crystal; symmetry; case; functional; remark; result
bare Ge(100) p(2×2) surface with tilted dimers; -; Hf atom (bonded to 4 I, and to Ge of the surface) of intact adsorbed HfI4, coverage 0.78 per nm²; r2SCAN on r2SCAN+rVV10 geometries; less sure, as electrons probably drifted into a level that the hole pulls down; "Q_Bader of Hf (final state, incl. core-hole charge) 1.48 e; number of electrons gained by the adsorbate on core-hole formation from Bader analysis, which overestimates the charge transfer 0.68"
platinum dialuminide; Fm-3m; Hf-for-Al substitution (Hf_Al); DFT (r2SCAN); -; "Bader charge on Hf 1.76 e; μ(Hf) 0 μB; relaxation volume ΔV_rel 8.7 Å3; shortest Hf-Pt interatomic distance 2.61 Å; shortest Hf-Al interatomic distance 3.04 Å"
monoclinic hafnium oxide; P21/c; S–Sc complex (S_O–Sc_Hf), charge -1, on the O site with 3 Hf at 2.04 to 2.14 Å; DFT (r2SCAN); -; "Bader charge of one Hf atom 3.9 Å from the defect center 2.64 e; Bader charge of one O atom 4.8 Å from the defect center -1.29 e"
purple plague; Fm-3m; Hf diffusion via vacancies, on Al's site, paired with a vacancy of Al; DFT (r2SCAN); -; "Bader charge of Hf in the lowest-energy configuration 1.73 e; magnetic moment of Hf in the lowest-energy state 0 μB; relaxation volume in the lowest-energy state 4.1 Å3; closest Hf-Au contact in the lowest-energy structure 2.64 Å; closest Hf-Al contact in the lowest-energy structure 3.02 Å"